First-principles data

bare Mo(110) versus amorphous SiO2 with 4.1 OH per nm², initial uptake of methoxo(methyl)bis(methylcyclopentadienyl)hafnium with no inhibitor, precursor at 10 Pa by transition-state theory on r2SCAN+rVV10 (no better than guessing on published processes) (remark: this method missed its lab check on sticking probabilities; first steps on ideal surfaces, not a film's selectivity; one patch of a glass that a learned potential made; the reference surface relaxed to a lower form; the slab has a lower form; this approach missed its lab check on selectivity; uptake on Mo(110) may be too high) → base-10 logarithm of the uptake rate on Mo(110) relative to SiO$_2$ at 150 °C 0.1, base-10 logarithm of the uptake rate on Mo(110) relative to SiO$_2$ at 250 °C 0.8, base-10 logarithm of the uptake rate on Mo(110) relative to SiO$_2$ at 350 °C 1.8